Simulation summary

crystal, case, functional, result
polar orthorhombic HfO2 (space group 29) with cation-site Cd at 9.38% and compensating O vacancies on 4.69% of the O sublattice, "no applied stress, one SQS realization with cell contents Hf29Cd3O61", r²SCAN+rVV10, effective coordination of Cd atoms 5.6; mean interatomic distance from Cd to its bonded neighbors 2.269 Å; effective coordination of Hf atoms 6.5; mean interatomic distance from Hf to its bonded neighbors 2.122 Å; effective coordination of O atoms 3.4; mean interatomic distance from O to its bonded neighbors 2.130 Å
tetragonal (P42/nmc) ZrO2 with Cd on 6.25% of the cation sites and compensating vacancies on 3.12% of the O sites, "stress-free, one quasi-random Zr30Cd2O62 cell", r²SCAN+rVV10, effective coordination of Cd atoms 6.4; mean interatomic distance from Cd to its bonded neighbors 2.321 Å; effective coordination of Zr atoms 6.7; mean interatomic distance from Zr to its bonded neighbors 2.152 Å; effective coordination of O atoms 3.4; mean interatomic distance from O to its bonded neighbors 2.158 Å